At the M06-SX level, rhombohedral PbSnScLiO₆ (space group No. 146) (remark: doubtful: it includes the strain energy of another functional's geometry) shows a formation energy referenced to the R3 phases of LiScPb₂O₆ and LiScSn₂O₆ of 4.595 meV per atom.